Compound & Symmetry & Case & Functional & Remark & Result \\
\hline
Ba2SbH & P4/nmm & - & r2SCAN & - & m$_{e}$* 0.25 m_e \\
(10$\bar{1}$0) CoNi$_{3}$ surface & R$\bar{3}$m & slab thickness = 6.4 Å & HSE06 & doubtful: the cells may be in different spin or electronic states, so their differences needn't come from the stated change & mean density of states in a window of roughly ±0.2 eV centred on E$_{F}$ 0.306 states/eV per atom; spin polarization near E$_{F}$ -18.80 %; maximum local spin moment 2.235 μ_B \\
PdNiGeSi & Pmc2$_{1}$ & - & r2SCAN & - & mean density of states in a window of roughly ±0.2 eV centred on E$_{F}$ 0.242 states/eV per atom \\
V$_{2}$NiPt$_{3}$Si$_{6}$ & Fmm2 & - & PET-OMat-S (machine-learned potential) & - & bulk modulus 156 GPa \\
YSc$_{4}$N$_{5}$ & C2/m & neutral Sc vacancy (VSc) (site 2 of 2), simulation box of 30 atoms & PBEsol & doubtful: the moment doesn't fit the electron count, so bands are partly filled on this k-mesh & net magnetic moment of the simulation cell (spin only) 1.138 μ_B; maximum local spin moment 0.148 μ_B \\
(001) Zr$_{6}$NbRh$_{5}$ surface & Immm & slab thickness = 13.7 Å & PBEsol & - & surface energy per unit area 1.75 J/m^2 \\
CuGeO$_{3}$ & C2/m & two-dimensional (2D) nanosheet, 1 ML & LDA & not the ground state & IP 6.85 eV \\
Mn$_{4}$AuC$_{2}$As & P$\bar{6}$m2 & - & MACE-MPA-0 (machine-learned potential) & - & lowest optical phonon frequency at Γ (imaginary shown as negative) 31.62 cm⁻¹ \\
(010) Pb$_{5}$CdS$_{6}$ surface & C2/m & slab thickness = 12.3 Å & r2SCAN & - & calculated smallest direct gap 1.683 eV \\
RhSn$_{4}$ & C2/m & neutral Rh vacancy (VRh), 30-atom supercell, Rh-rich conditions & PBEsol & - & energy of formation 1.90 eV \\
HfTa$_{4}$VC$_{4}$ & R$\bar{3}$m & neutral vanadium vacancy (Vac$_\text{V}$), 40-atom cell, chemical potentials of the pure elements & r2SCAN+D3(BJ)-ATM+SOC & doubtful: it includes the strain energy of another functional's geometry & energy of formation 4.91 eV \\
AgHS & Ama2 & (110) surface, 4.3 Å film & LDA & - & electron affinity χ 2.61 eV \\
Sr$_{2}$Bi$_{2}$O$_{2}$Te$_{3}$ & C2/m & - & PBEsol & - & volume 27.4 Å3/atom \\
ferroelectric LiNbO3 & R3c & Zn substituting for Nb, 1 in 8 & MACE-MPA-0 (machine-learned potential) & - & substitutional energy 10.06 eV \\
La3NPBi & P21/m & (010) surface, 8.6 Å film & r2SCAN & - & electron affinity χ 2.23 eV \\
AgZn$_{4}$ & I4/m & - & SevenNet-0 (machine-learned potential) & - & E$_{form}$ -0.05 eV per atom \\
Pd$_{6}$Au$_{5}$Ag & P2/m & - & PBEsol & - & mean density of states in a window of roughly ±0.4 eV centred on E$_{F}$ 0.837 states/eV per atom; Hill shear modulus 50.00 GPa; VRH Young's modulus 137.6 GPa; ν$_{H}$ 0.376; polycrystalline P-wave velocity 4.057 km s⁻¹; v$_{t}$ (polycrystal) 1.808 km s⁻¹ \\
(11$\bar{2}$0) Ba$_{2}$AgSi surface & R3m & slab thickness = 6.8 Å & PBEsol & - & surface energy per unit area 0.57 J/m^2 \\
ordered Ta$_{0.5}$Nb$_{0.5}$N & P$\bar{6}$2m & - & HSE06 & - & calculated bandgap energy 0.00 eV \\
Zr$_{2}$CoNiPd$_{2}$Ge$_{3}$ & Amm2 & - & PBEsol & - & E$_{form}$ -0.64 eV per atom \\
(101) Ni$_{2}$Cu surface & I4$_{1}$/amd & slab thickness = 10.3 Å & vdW-DF2 & - & calculated bandgap energy 0.00 eV \\
ordered Cd$_{0.75}$Zn$_{0.25}$Se & P$\bar{4}$3m & neutral Se vacancy (VSe), simulation box of 32 atoms & GW (G0W0@r2SCAN) & - & calculated max. energy gap near E$_{F}$ 2.295 eV; calculated occupied-unoccupied gap 2.295 eV \\
AgPS$_{4}$ & P$\bar{1}$ & neutral Ag vacancy (VAg) (site 2 of 2), 36-atom cell, chemical potentials of the pure elements & r2SCAN+D3(BJ) & - & energy of formation 1.53 eV \\
orthorhombic BaSi$_{2}$ & - & substitutional Fe impurity at the Si site (FeSi) (site 1 of 3), sublattice concentration 1/32 & r2SCAN & - & substitutional energy 2.68 eV \\
ScAu2Zn2Ga & P-3m1 & (11-20) surface, 8.9 Å film & TM & - & mean density of states in a window of roughly ±0.2 eV centred on E$_{F}$ 0.402 states/eV per atom \\
CdZn2S3 & R3m & Sb substituting for Zn (site 1 of 2), 1 in 8 & r2SCAN & - & substitutional energy 3.80 eV \\
Ca3Pt6B2Si & C2/m & neutral B interstitial, 36-atom cell & PBEsol & - & mean density of states in a window of roughly ±0.4 eV centred on E$_{F}$ 0.330 states/eV per atom \\
Co$_{3}$Ni & P6$_{3}$/mmc & neutral Co vacancy (VCo), 24-atom supercell, Co-rich conditions & vdW-DF2 & doubtful: it includes the strain energy of another functional's geometry & energy of formation 0.87 eV \\
Bi$_{3}$Sb$_{3}$Se$_{2}$Te$_{7}$ & P3m1 & substitutional Br impurity at the Te site (BrTe) (site 7 of 7), sublattice concentration 1/21 & r2SCAN+D3(BJ) & - & length of lattice vector a 4.309 Å; c-axis length 30.37 Å; average distance from the dopant site to its 6 nearest neighbors 3.283 Å; relative change in volume per atom 0.107 % \\
SrCaAg & I4mm & (100) surface, 3.8 Å film & r2SCAN & - & surface energy per unit area 0.63 J/m^2 \\
MgBi2O4 & C2/m & (010) surface, 6.7 Å film & HSEsol & - & IP 6.10 eV \\
rhombohedral BiAlO$_{3}$ & - & substitutional vanadium impurity at the Al site, x_V = 7.14% & B3PW91 & - & calculated occupied-unoccupied gap 3.182 eV; net magnetic moment of the simulation cell (spin only) 2 μ_B; maximum local spin moment 1.819 μ_B \\